## TaOI2Cl (#12), light: lamp, lifetime: 1, gap: HSE06, bands: semilocal
a photovoltaic cell's simulation (drift-diffusion, with HSE06's gap and AMSET on r2SCAN's bands) results
power conversion efficiency under lamp illumination: 4.7 %
open-circuit voltage (V_OC) under the lamp: 0.96 V
short-circuit responsivity under the lamp spectrum: 68 mA/W
FF (lamp illumination): 72 %

## HgZn3Se3S (#8), light: lamp, lifetime: 1, gap: HSE06, bands: semilocal
a photovoltaic cell's simulation (drift-diffusion, with HSE06's gap and AMSET on r2SCAN's bands) results
power conversion efficiency under lamp illumination: 30.1 %
open-circuit voltage (V_OC) under the lamp: 0.85 V
short-circuit responsivity under the lamp spectrum: 453 mA/W
FF (lamp illumination): 78 %